DFT results

| Crystal | Symmetry | Theory | Result |
|---|---|---|---|
| hexagonal AlZr₃N₂ | P6₃/mmc | r2SCAN meta-GGA | heat of formation -1.45 eV per atom |
| tetragonal CuHg₂BSe₄ | I4̄ | r2SCAN meta-GGA | theoretical density 7.33 g/cc; energy relative to competing phases 39 meV per atom; cohesive energy Ec 2.84 eV per atom |
| Ca2CdSe3 | Cc | G₀W₀@r2SCAN (with r2SCAN's spin-orbit coupling added) | calculated minimum direct band gap (G0W0+SOC) 3.76 eV; calculated difference between the direct and fundamental band gaps (G0W0+SOC) 0.00 eV |
| orthorhombic BaCaMgP₂ | Cmc2₁ | HSE06 hybrid DFT | calculated energy band gap 1.83 eV |